First-principles data

MoCr (space group Cmmm, no. 65) by PET-OMat-S (machine-learned potential) -> volume per atom 14 A^3/atom
Zr3Pt4As4 (space group I-42m) by HSE06 -> volume per atom 21 A^3/atom
HfTi4W (space group Cmmm, no. 65) by HISS -> volume per atom 18 A^3/atom
RhCu5 (space group P4/mmm, no. 123) by PBEsol -> volume per atom 12 A^3/atom
Sc3GeS2 (space group P-3m1, no. 164) by PET-OMat-S (machine-learned potential) -> volume per atom 19 A^3/atom
HfLi3AuHg (space group P3m1) by MACE-MPA-0 (machine-learned potential) -> volume per atom 19 A^3/atom
BeHg4S5 (space group I-4) by SevenNet-0 (machine-learned potential) -> volume per atom 24 A^3/atom
HfZrIrW3 (space group R3m) by PBEsol -> volume per atom 18 A^3/atom